DFT results

LDA gives orthorhombic CaZnSSe (Pmm2, no. 25) a volume of 25.1 Å3/atom.
PBEsol gives hexagonal YAgO2 (P63/mmc, no. 194) (remark: without LO-TO splitting) a maximum zone-center phonon frequency (no LO-TO splitting) of 653 cm-1.
HSE06 predicts that rhombohedral LaPt2Al (R-3m, no. 166) has a Debye temperature from elastic wave velocities of 222.2 K.
HSE06 predicts that triclinic CdIn2SeTe3 (P1, no. 1) has a theoretical band-gap energy of 1.62 eV.
PBEsol+DMFT predicts that cubic NiAl2 (Fm-3m, no. 225) has a largest long-lived d-shell local moment in the paramagnetic state of 0.015 μ_B, a largest instantaneous d-shell magnetic moment of 0.924 μ_B and a quasiparticle mass enhancement 1/Z of 1.059.
r2SCAN gives tetragonal In3BP4 (P-4m2, no. 115) a stiffness matrix element C13 of 61.09 GPa, a stiffness matrix element C33 of 141.2 GPa, a stiffness matrix element C44 of 46.35 GPa, a VRH Poisson's ratio of 0.288, a Vickers hardness (empirical model) of 5.968 GPa and a longitudinal sound speed in the polycrystalline material of 5.386 km s⁻¹.
r2SCAN predicts that cubic LiZrRuP (F-43m, no. 216) has a conduction-band effective mass of 3.36 m_e.
r2SCAN gives Mn3Pd2 (P4/mmm) (remark: not the ground state; doubtful: it relaxed to a cell whose proportions differ from the given one's by over 8%) a net magnetic moment μ of 2.59 μB/atom.
PBEsol predicts that hexagonal Zn4InGaO7 (P63/mmc, no. 194) (-1.2% biaxial strain in the (11-20) plane) has a volume of 11.6 Å3/atom.
DD-PBE0 gives orthorhombic Au2CdHfSe2Te2 (Fmm2, no. 42) a theoretical minimum direct band gap of 1.186 eV.
HSE06+BSE predicts that rhombohedral Na2HfTeO6 (R-3, no. 148) has an E_b^exc of the direct-exciton ground state of 0.787 eV and a RI at 589 nm (incl. excitons) of 1.914.
HSE06 predicts that hexagonal Zn3Si (P63/mmc, no. 194) (remark: without LO-TO splitting) has a maximum zone-center phonon frequency (no LO-TO splitting) of 273 cm-1.
r2SCAN+D3(BJ) gives monoclinic Cd2Sn3O8 (C2/m, no. 12) (at 6 GPa) a theoretical minimum direct band gap of 2.102 eV.
r2SCAN predicts that hexagonal LaCuO2 (P63/mmc, no. 194) has a conduction-band effective mass of 0.86 m_e.
PBEsol predicts that cubic MgZrIrIn (F-43m, no. 216) has a stiffness matrix element C44 of 97.48 GPa, a VRH Poisson's ratio of 0.335, a longitudinal sound speed in the polycrystalline material of 4.612 km s⁻¹, a transverse sound velocity v_t of the polycrystalline aggregate of 2.297 km s⁻¹ and a Debye temperature from elastic wave velocities of 295.0 K.
B3PW91 predicts that B1 BaTe (at 1 GPa) has a theoretical band-gap energy of 2.33 eV.
r2SCAN gives tetragonal Ti2NbAu (P4/mmm, no. 123) a N(E) within ~0.2 eV of E_F of 1.037 states/eV per atom and a Fermi-surface average of v_F of 3.403 10⁵ m/s.
r2SCAN gives Ti6HfTa2In3 (Cmmm) a lowest ω_opt(Γ) (< 0 if imaginary) of 11.06 cm-1.
r2SCAN+SOC gives tetragonal Ge4AsP3 (I4mm, no. 107) (at 6 GPa) a N(E) within ~0.2 eV of E_F of 0.183 states/eV per atom.
MACE-MPA-0 (machine-learned potential) predicts that cubic AuNiSb (F-43m, no. 216) has a VRH shear modulus G of 13.22 GPa, an aggregate Young's modulus Y (VRH) of 37.97 GPa, a stiffness matrix element C11 of 128.8 GPa, a stiffness matrix element C12 of 82.88 GPa, a stiffness matrix element C44 of 8.98 GPa and a VRH Poisson's ratio of 0.436.
PBEsol gives rhombohedral Sn5SSe3Te (R3m, no. 160) a lowest ω_opt(Γ) (< 0 if imaginary) of 23.25 cm-1.
PBEsol predicts that La2InAl (P4/mmm) has a volume of 28.0 Å3/atom.
AM05 predicts that rhombohedral LiNiTe2 (R-3m, no. 166) has a volume of 20.9 Å3/atom.
PBEsol gives monoclinic Rb2CaThSe4 (P2/m, no. 10) a volume of 31.5 Å3/atom.
r2SCAN predicts that monoclinic Cd3AsClI2 (Pm, no. 6) (on the lattice of Cd3SbClI2) has a lowest ω_opt(Γ) (< 0 if imaginary) of 26.55 cm-1.
r2SCAN predicts that B3AlN3As (Pm) has a mean interatomic distance between boron and its 2 nearest neighbouring atoms of 1.495 angstrom.
Stillinger-Weber (force field) predicts that rhombohedral Cd2Hg2ZnTe5 (R3m, no. 160) (remark: without LO-TO splitting) has a maximum zone-center phonon frequency (no LO-TO splitting) of 260 cm-1.
PET-MAD-S 1.6 (machine-learned potential) predicts that tetragonal ZrCdGa2 (P4/mmm, no. 123) (at 1.5 GPa) has a lowest ω_opt(Γ) (< 0 if imaginary) of 107.6 cm-1.
PBEsol gives tetragonal SrRhIrGe2 (I-4m2, no. 119) a N(E) within ~0.2 eV of E_F of 0.285 states/eV per atom, a VRH shear modulus G of 68.17 GPa, an aggregate Young's modulus Y (VRH) of 168.1 GPa, a stiffness matrix element C11 of 216.7 GPa, a stiffness matrix element C12 of 82.88 GPa and a stiffness matrix element C13 of 61.49 GPa.
PBEsol predicts that KTlH2Br4 (I422) has a lowest ω_opt(Γ) (< 0 if imaginary) of 29.11 cm-1, an average electronic part of the relative permittivity of 3.833, an isotropically averaged refractive index n(λ → ∞) of 1.958 and a signed birefringence (n_ε − n_ω) of -0.182.
r2SCAN predicts that Cd3Mg4S6Se (R3m) has a volume of 24.3 Å3/atom.
PET-OMAD-S (machine-learned potential) gives chalcopyrite ZnGeSb2 (I-42d) (-3% biaxial strain in the (001) plane) an E_strain of 11.25 meV per atom and a mean in-plane stress σ_∥ (positive = tensile) of -2.205 GPa.